At the rev-vdW-DF2//r2SCAN+rVV10 level, the reaction C5H13O3Si* + H* → C5H14O3Si at a full inhibitor layer of trimethoxy(propyl)silane (bound by Si(nPr)(OMe)3 + H* → SiC5H13O2* + CH4O; 2.8 per nm²) on amorphous SiO2 surface bearing 4.1 OH groups per nm² (lateral cell area: 1.45 nm²) (remark: r2SCAN+rVV10 missed its lab check on layers' densities and losses; one patch of a glass that a learned potential made; the slab has a lower form) shows a ΔE_r (products adsorbed on the surface) of 2.40 eV, a reaction energy with products at infinite separation of 3.32 eV and an E_des of the gaseous product of 0.92 eV.
According to RPBE//rev-vdW-DF2, the reaction Ti(CH3)2Cp2* + H* → Ti(CH3)Cp2* + CH4* on Si-terminated C54-TiSi2(111) (remark: this method puts whole depositions too far uphill) has a surface reaction energy ΔE, each adsorbate in its own cell of -1.00 eV.